Computed values

r²SCAN predicts that ZnO doped to 10^15 cm⁻³ with lithium, grown at 1000 °C in 10^−1 bar of hydrogen with the anion chemical potential a fraction 0.84 of the way from the anion-poor to the anion-rich limit, and subsequently annealed at 750 °C (remark: hydrogen from H2 or its compound with the anion, whichever gives it the lower chemical potential) has a Fermi level position at 300 K of 0.294 eV, an acceptor transition level relative to the VBM of 0.234 eV and a chemical-potential supersaturation of -1.87 eV.
r²SCAN predicts that cubic GaN, doped with 10^15.2 cm⁻³ Mg, grown at 1180 °C with anion share 1 and 10^0 bar of hydrogen, annealed at 900 °C (remark: hydrogen from H2 or its compound with the anion, whichever gives it the lower chemical potential) has a Fermi level position at 300 K of 0.285 eV.